Computed values

compound; symmetry; theory; magnetic moment [μB per atom]
monoclinic IrCo4Pt; C2; r²SCAN; 1.35